## Ru2GeSi [Fm-3m], Co_{Ru} center, 1 in 16
TM results
density of states within about 0.4 eV of the Fermi level: 0.282 states/eV per atom

## Ni6In2C [Fm-3m], neutral C vacancy, 36-atom cell
r2SCAN results
density of states within about 0.4 eV of the Fermi level: 0.482 states/eV per atom